compound, space group, case, method, remark, result
C-type Y2O3, -, "chlorine dopant on an oxygen site, total spin moment of 1 μB in the 0 charge state and 2 μB in the -1 charge state", DD-r2SCAN, such values missed their lab check, vertical photoionization energy (electron release from charge -1) 2.32 eV
monoclinic Ga2O3, -, "zinc–hydrogen complex (Zn_Ga–H_i), Ga site with O coordination number 4 and average bond distance 1.84 Å, supercell moment 1 μB for charge +1, 0 μB for charge 0", HSE06, the host also self-traps holes; such energies were too low in their lab check, vertical photoionization energy (hole release from charge +1) 2.00 eV
alpha-Al2O3, R-3c, "silicon dopant on an aluminum site, total spin moment of 0 μB in the -1 charge state and 1 μB in the -2 charge state", HISS, it has rearranged away from the named sites; such values missed their lab check, vertical photoionization energy (electron release from charge -2) 3.49 eV; vertical emission energy if radiative (hole capture at charge -2) 5.96 eV
monoclinic ZrO2, P21/c, "Pt on Zr's site, net spin 0 μB at charge -2 and 1 μB at charge -3", r²SCAN, one charge is never the lowest (negative U); one charge would lose its carrier to a band; such energies were too low in their lab check, vertical photoionization energy (electron release from charge -3) 1.36 eV
baddeleyite-type HfO2, -, "yttrium–hydrogen complex (Y_Hf–H_i), total spin moment of 1 μB in the +1 charge state and 0 μB in the 0 charge state", HISS, the host also self-traps holes; such values missed their lab check, vertical photoionization energy (hole release from charge +1) 2.29 eV
bixbyite In2O3, -, "yttrium dopant on an indium site, In site with O coordination number 6 and average bond distance 2.19 Å, supercell moment 1 μB for charge +1, 0 μB for charge 0", HISS, the host also self-traps holes; such values missed their lab check, vertical photoionization energy (hole release from charge +1) 2.02 eV
anatase TiO2, -, "magnesium dopant on a titanium site, total spin moment of 2 μB in the +2 charge state and 1 μB in the +1 charge state", HSE06, the same atoms are lower as another defect; the host also self-traps holes; such energies were too low in their lab check, vertical photoionization energy (hole release from charge +2) 2.03 eV
hexagonal La2O3, P-3m1, "Fe on La's site, net spin 7 μB at charge +2 and 6 μB at charge +1", HSE06, the host also self-traps holes; such energies were too low in their lab check, vertical photoionization energy (hole release from charge +2) 1.88 eV
HfZrO4, Pc, "vacancy of O next to a vacancy of Zr, on the O site with 1 Hf + 2 Zr neighbours at a mean 2.11 Å, net spin 1 μB at charge +1 and 0 μB at charge 0, in a metastable form at charge +1", HSE06, the host also self-traps holes; such energies were too low in their lab check, vertical photoionization energy (hole release from charge +1) 2.37 eV